Simulation summary

Calculations on zinc-blende CdTe (space group F-43m) with PBEsol yield a highest phonon frequency at q = 0 for the cell used in the calculation of 148.7 cm-1.